{"formula": "SiTe2", "case": "neutral vacancy on the Si sublattice (VSi) in a sheet, calculated in a cell of 36 atoms", "xc": "DFT-PBE", "work function [eV]": 4.9}
{"formula": "CoAl4", "sg": "R-3m", "xc": "SevenNet-l3i5 (machine-learned potential)", "bulk modulus [GPa]": 98}
{"formula": "stishovite (SiO2)", "sg": "P42/mnm", "case": "(100) facet, 6.4 Å slab", "xc": "DFT-r2SCAN", "surface energy [J/m2]": 1.3, "measured": "SiO2 (amorphous): mean surface energy = 0.259 J/m² (296 K, heat of solution)"}
{"formula": "3C-AlN", "case": "(110) facet, 10.9 Å slab", "xc": "RPBE", "electron affinity [eV]": 2.9, "measured": "AlN (phase not stated): electron affinity = 1.9 eV (clean surface, approximate)"}
{"formula": "rhombohedral Bi2Se3", "case": "nanosheet, 1 monolayer", "xc": "PBE+D3(BJ)", "electron affinity [eV]": 5.0}
{"formula": "trigonal ordered In0.5Al0.5As", "sg": "P3m1", "xc": "DFT-PBEsol", "volume [Å³/atom]": 25}
{"formula": "rhombohedral ordered Zr0.5Ti0.5C", "sg": "R-3m", "xc": "DFT-r2SCAN", "density of states within about 0.4 eV of the Fermi level [states/eV per atom]": 0.145}
{"formula": "Zn2SSe", "sg": "P-4m2", "case": "P substituting for Se, under -0.8% of biaxial strain in the (001) plane, 1 in 8", "xc": "DFT-PBE", "remark": "doubtful: it includes the strain energy of another functional's geometry", "substitution energy [eV]": 1.8}